formula & space group & method & remark & result \\
\hline
orthorhombic AgCoF$_3$ & Cmmm, No. 65 & r2SCAN+U & - & highest magnetic moment on any atom 2.53 μB; μ_0M_s 0.00 T; magnetic energy difference ΔE = E$_{other}$ − E$_{FM}$ (lowest-energy other order) -31 meV per magnetic atom \\
cubic Cu$_3$Fe$_4$ThO$_{12}$ & Im-3, No. 204 & r2SCAN & - & highest magnetic moment on any atom 3.55 μB; μ_0M_s 0.87 T; magnitude of the spin polarisation of the Fermi-level density of states 85 % \\
trigonal TaVBr$_6$ & P-31m, No. 162 & r2SCAN+rVV10 & - & highest magnetic moment on any atom 2.29 μB; μ_0M_s 0.00 T; magnetic energy difference ΔE = E$_{other}$ − E$_{FM}$ (lowest-energy other order) -1 meV per magnetic atom \\
tetragonal ThMn$_2$Be$_2$ & I4/mmm, No. 139 & r2SCAN & - & highest magnetic moment on any atom 3.57 μB; μ_0M_s 0.00 T; magnitude of the spin polarisation of the Fermi-level density of states 0.0 %; magnetic energy difference ΔE = E$_{other}$ − E$_{FM}$ (lowest-energy other order) -62 meV per magnetic atom \\
monoclinic TlCr$_4$VS$_8$ & Cm, No. 8 & r2SCAN & the magnetic order is undecided & highest magnetic moment on any atom 2.77 μB; μ_0M_s 0.00 T; magnetic energy difference ΔE = E$_{other}$ − E$_{FM}$ (lowest-energy other order) -8 meV per magnetic atom \\
hexagonal Li$_2$MnN & P6/mmm, No. 191 & r2SCAN & - & highest magnetic moment on any atom 3.17 μB; μ_0M_s 0.00 T; magnitude of the spin polarisation of the Fermi-level density of states 0.0 %; magnetic energy difference ΔE = E$_{other}$ − E$_{FM}$ (lowest-energy other order) -191 meV per magnetic atom \\
Ac2NiFeO6 & Fm-3m & r2SCAN+U & - & highest magnetic moment on any atom 3.73 μB; μ_0M_s 0.57 T; magnitude of the spin polarisation of the Fermi-level density of states 100 %; magnetic energy difference ΔE = E$_{other}$ − E$_{FM}$ (lowest-energy other order) 42 meV per magnetic atom \\
orthorhombic Mn$_4$AsCl$_5$ & Cmmm, No. 65 & r2SCAN+U & - & highest magnetic moment on any atom 4.49 μB; μ_0M_s 0.00 T; magnetic energy difference ΔE = E$_{other}$ − E$_{FM}$ (lowest-energy other order) -34 meV per magnetic atom \\
monoclinic Mn$_4$Al$_5$Cr$_3$O$_{16}$ & P2, No. 3 & r2SCAN+U & - & highest magnetic moment on any atom 4.02 μB; μ_0M_s 0.04 T; magnetic energy difference ΔE = E$_{other}$ − E$_{FM}$ (lowest-energy other order) -24.8 meV per magnetic atom \\
tetragonal Cd$_3$Mn$_2$Te$_5$ & I-4m2, No. 119 & r2SCAN+rVV10 & - & highest magnetic moment on any atom 4.34 μB; μ_0M_s 0.00 T; magnetic energy difference ΔE = E$_{other}$ − E$_{FM}$ (lowest-energy other order) -58 meV per magnetic atom \\
rhombohedral Li$_6$NpO$_6$ & R-3m, No. 166 & r2SCAN & the magnetic order is undecided & highest magnetic moment on any atom 1.03 μB; μ_0M_s 0.00 T; magnetic energy difference ΔE = E$_{other}$ − E$_{FM}$ (lowest-energy other order) 0.0 meV per magnetic atom \\
hexagonal V$_2$FeB$_6$ & P6/mmm, No. 191 & PBE & - & highest magnetic moment on any atom 1.06 μB; μ_0M_s 0.00 T; magnitude of the spin polarisation of the Fermi-level density of states 0.0 %; magnetic energy difference ΔE = E$_{other}$ − E$_{FM}$ (lowest-energy other order) -3 meV per magnetic atom \\